First-principles data

amorphous SiOCN with 11% H (modelled as Si40O40N18C10H14), reaction Si-N + H2S → Si-SH + H-N of one molecule with one Si-N bond, at one 1.74 Å bond picked as typical, with the attacked Si bonded to 2 O and 2 N, and the leaving N to 3 Si at angles of 107° and 124° to the bond, before the molecule comes by r2SCAN+rVV10 (remark: the glass is a bond-switching model) -> q<sub>Bader</sub>(attacked Si) 3.18 e, q<sub>Bader</sub>(leaving N) -2.32 e